Computed values

* HfZrO4 [Pc], La on Zr's site next to a vacancy of O, on the O site with 1 Hf + 2 Zr neighbours at a mean 2.11 Å, net spin 1 μB at charge 0 and 0 μB at charge -1: HSE06 transition level above valence band (0/-1) 4.56 eV, transition level below conduction band (0/-1) 1.06 eV
* amorphous In2O3, reaction In-O + HBr → In-Br + H-O of one molecule with one In-O bond, at one 2.23 Å bond picked as typical, with the attacked In bonded to 6 O, and the leaving O to 4 In at angles of 101°, 103° and 114° to the bond: r²SCAN+rVV10 (remark: this method missed its lab check on reaction energies; a learned potential made the glass; other bonds change too; the search is unsure in glasses with a metal; the molecule falls apart with no barrier; the attacked bond doesn't fully break; the gap nearly closes, so one determinant may be unreliable) reaction energy (from the free gas and the empty glass, negative if favourable) 1.53 eV